| Compound | Symmetry | Case | Functional | Result |
|---|---|---|---|---|
| TaC | P63/mmc | - | rVV10 | density of states within about 0.2 eV of the Fermi level 0.431 states/eV per atom; mean Fermi velocity 6.127 10⁵ m/s |
| In4N3Cl3 | Cm | -1% biaxial strain in the (001) plane | PBEsol | computed band gap 0.16 eV |